compound & space group & system & method & result \\
\hline
Ti2Sn3O10 & P-421m & - & HSE06 & volume 11.3 Å^3/atom \\
(110) Heusler MgNi$_{2}$Sb surface & - & non-spin-polarized & PBEsol & vacuum work function 4.13 eV \\
CrAu4 & I4/m & (121) surface & r2SCAN+rVV10 & vacuum work function 5.04 eV \\
As2 P2 S7 & P2$_{1}$/c, #14 & - & HSE06 & computed lowest direct bandgap 3.40 eV \\